1. LiYTe2 (space group #166): PBEsol lowest q = 0 optical phonon frequency ν_opt (minus sign if imaginary) 93.41 1/cm
2. Zr2AgNi (space group #123): PBEsol lowest q = 0 optical phonon frequency ν_opt (minus sign if imaginary) 100.1 1/cm
3. Si2GeSn (space group #160): r2SCAN lowest q = 0 optical phonon frequency ν_opt (minus sign if imaginary) 76.30 1/cm
4. gallium monoselenide, two-dimensional crystal: vdW-DF2 lowest q = 0 optical phonon frequency ν_opt (minus sign if imaginary) 53.59 1/cm
5. GeAs2S2Te2 (space group #44): PET-OMat-S (machine-learned potential) lowest q = 0 optical phonon frequency ν_opt (minus sign if imaginary) -162.9 1/cm
6. TiTaRu2 (space group #225): PBE lowest q = 0 optical phonon frequency ν_opt (minus sign if imaginary) 160.1 1/cm
7. CdZnS2 (space group #156), lattice parameters set to CdZnSe2 values: Stillinger-Weber (force field) lowest q = 0 optical phonon frequency ν_opt (minus sign if imaginary) 97.24 1/cm
8. HfTiN2 (space group #123), -1.5% biaxial strain parallel to (001): PBEsol lowest q = 0 optical phonon frequency ν_opt (minus sign if imaginary) 212.6 1/cm
9. InAlPAs (space group Pmm2), -0.5% uniaxial strain along [001]: PBEsol lowest q = 0 optical phonon frequency ν_opt (minus sign if imaginary) 76.02 1/cm
10. Sr2CaMoO6 (space group #225), P = 4.5 GPa: r2SCAN lowest q = 0 optical phonon frequency ν_opt (minus sign if imaginary) -193.4 1/cm
11. Al5P3As2 (space group #119): GFN1-xTB (tight binding) lowest q = 0 optical phonon frequency ν_opt (minus sign if imaginary) 63.73 1/cm
12. wurtzite cadmium(II) sulfide (space group #186): SevenNet-l3i5 (machine-learned potential) lowest q = 0 optical phonon frequency ν_opt (minus sign if imaginary) 40.47 1/cm
13. SiC2 (space group P-3m1), +1% biaxial strain in the (0001) plane: PET-OMAD-S (machine-learned potential) lowest q = 0 optical phonon frequency ν_opt (minus sign if imaginary) 184.9 1/cm
14. BaTiO3 (space group Pm-3m), on the lattice of SrTiO3: PET-OMat-S (machine-learned potential) lowest q = 0 optical phonon frequency ν_opt (minus sign if imaginary) -95.91 1/cm
15. CdHgS2 (space group #156): PBE lowest q = 0 optical phonon frequency ν_opt (minus sign if imaginary) 31.93 1/cm
16. Hg4SSeTe2 (space group P3m1): Stillinger-Weber (force field) lowest q = 0 optical phonon frequency ν_opt (minus sign if imaginary) 28.40 1/cm
17. Ti4CN3 (space group #47): GFN1-xTB (tight binding) lowest q = 0 optical phonon frequency ν_opt (minus sign if imaginary) 93.83 1/cm
18. strontium cerium oxide (space group #156), -2% biaxial strain parallel to (0001): PBE lowest q = 0 optical phonon frequency ν_opt (minus sign if imaginary) 107.7 1/cm, ⟨ε_∞⟩ 5.633, mean long-wavelength refractive index 2.373
19. MgLu2O4 (space group #139), P = 6 GPa: PBE (remark: doubtful) lowest q = 0 optical phonon frequency ν_opt (minus sign if imaginary) -166.3 1/cm
20. Bi2RuAlO6 (space group R-3): MACE-MPA-0 (machine-learned potential) lowest q = 0 optical phonon frequency ν_opt (minus sign if imaginary) 87.40 1/cm
21. TiSe2O6 (space group P21/c), +3% biaxial strain in the (100) plane: SevenNet-0 (machine-learned potential) lowest q = 0 optical phonon frequency ν_opt (minus sign if imaginary) 32.04 1/cm
22. nickel dichloride (space group #164): rev-vdW-DF2 lowest q = 0 optical phonon frequency ν_opt (minus sign if imaginary) 170.4 1/cm
23. Be4Se3S (space group P-43m): PBE lowest q = 0 optical phonon frequency ν_opt (minus sign if imaginary) 143.0 1/cm, ⟨ε_∞⟩ 5.835
24. PtCu2Al2 (space group R3m): SevenNet-l3i5 (machine-learned potential) lowest q = 0 optical phonon frequency ν_opt (minus sign if imaginary) 74.51 1/cm
25. Al2SeS (space group R3m), on the lattice of Ga2SeS: PBE+D3(BJ) lowest q = 0 optical phonon frequency ν_opt (minus sign if imaginary) 75.44 1/cm
26. Ga3AlPAs3 (space group #6): PBEsol lowest q = 0 optical phonon frequency ν_opt (minus sign if imaginary) 72.32 1/cm
27. LiBi (space group #123), uniaxial strain ∥ [100]: +1.6%: MACE-MPA-0 (machine-learned potential) lowest q = 0 optical phonon frequency ν_opt (minus sign if imaginary) 160.6 1/cm
28. orthorhombic indium(II) sulfide (space group #58), under +3% shear between [100] and [001]: PBEsol lowest q = 0 optical phonon frequency ν_opt (minus sign if imaginary) 38.37 1/cm
29. Sn2Ge3SiN8 (space group #8): PBEsol lowest q = 0 optical phonon frequency ν_opt (minus sign if imaginary) 124.9 1/cm
30. LiBaBi (space group #187): PBEsol lowest q = 0 optical phonon frequency ν_opt (minus sign if imaginary) 62.93 1/cm
31. cadmium metasilicate (space group #167), lattice parameters set to MgSiO3 values: PBE lowest q = 0 optical phonon frequency ν_opt (minus sign if imaginary) 54.70 1/cm, ⟨ε_∞⟩ 4.108, mean long-wavelength refractive index 2.027, birefringence n_∥ − n_⊥ relative to the optic axis 0.004 [experiment: unstrained CdSiO3 (orthorhombic): refractive index = 1.739 (at 589 nm, single value)]
32. Ta2ZnSn (space group #47), (001)-plane biaxial strain: +1.6%, cell clamped out of plane: PET-OMAD-S (machine-learned potential) lowest q = 0 optical phonon frequency ν_opt (minus sign if imaginary) -36.50 1/cm